| formula | space group | system | theory | γ$_{surf}$ [J/m^2] |
|---|---|---|---|---|
| Mn2AuN | R-3m | (11-20) surface, 5.7 Å film | PET-OMat-S (machine-learned potential) | 1.4 |
| SrAgTaS$_4$ | P2$_1$/m | (100) surface plane, film thickness 11.8 Å | PBEsol | 0.5 |